We ran r2SCAN ΔSCF on r2SCAN+rVV10 geometries on a surface Cu atom (bonded to 9 Cu, and to Si of the adsorbate; level with the adsorbate-free surface's top heavy atom; one of 2 alike) beside reacted SiH2I2 (split into H2ISi (on Cu) and I (on Cu)) on bare Cu(111) (coverage 1.14 per nm²) (remark: its lab check passed, but had no case like this; other products may be lower) and found that its Cu 2p3/2 binding energy (referenced to the Fermi level, calibrated to one measured line) is 932.81 eV, its binding energy offset of the copper 2p3/2 photoemission peak from the substrate's own peak is 0.01 eV, its initial-state component of the Cu 2p3/2 binding energy shift with respect to the substrate line is -0.08 eV and its Cu 2p3/2 core-level shift from the substrate line (final-state part only) is 0.09 eV.